Simulation summary

crystal & symmetry & case & method & remark & result \\
\hline
brookite (TiO$_{2}$)_16 cell with 1 O missing and 2 B occupying Ti positions & - & stress-free, lowest-energy arrangement identified & HSE06 on r²SCAN+rVV10 geometries & the same calculation in r2SCAN+rVV10 missed its lab check; these methods wrongly put other TiO2 phases below rutile; the brookite cell's phonons weren't tested & relative energy (rutile = 0) -29.0 meV per formula unit \\
alpha-quartz SiO2 & P3221 & C on Si's site, charge -1, spin 1/2, about C1 symmetry, nucleus: O with 1 C at 1.36 Å and 1 Si at 1.63 Å, 1.36 Å from the atom with the most spin, the higher in isotropic coupling's size of 2 such & DD-PBE0 on HSE06 geometries & this charge is never the stable one & isotropic hyperfine parameter a for ¹⁷O -7.46 MHz; electron–nuclear dipolar coupling constant T for ¹⁷O (A∥ = A$_{iso}$ + 2T) -16.8 MHz; ¹⁷O quadrupole coupling constant -9.31 MHz; Voronoi atomic spin population ρ 0.083 electrons \\
SiClF_ads → SiF_ads + Cl_ads on silicon-terminated CoSi$_{2}$(111) & - & - & harmonic transition-state theory on r²SCAN+rVV10//rev-vdW-DF2 & the same calculation in rev-vdW-DF2 missed its lab check on barriers & base-10 logarithm of the forward reaction rate constant in s⁻¹ at 200 °C 3.3; base-10 logarithm of the forward reaction rate constant in s⁻¹ at 300 °C 5.0; base-10 logarithm of the forward reaction rate constant in s⁻¹ at 400 °C 6.1; log10 of the backward rate constant in site⁻¹ s⁻¹ at 300 °C and unit coverages 3.9 \\
4H-SiC & - & interstitial C, 4H polytype, charge 0, spin 1, about Cs symmetry, nucleus: Si with 4 C at 1.78 to 1.88 Å, 2.56 Å from the atom with the most spin & r²SCAN on HSE06 geometries & the isotropic part lacks core polarization & ²⁹Si isotropic hf coupling (A$_{xx}$ + A$_{yy}$ + A$_{zz}$)/3 -48.1 MHz; ²⁹Si anisotropic HFCC A$_{aniso}$ (A∥ = A$_{iso}$ + 2A_aniso) -3.31 MHz \\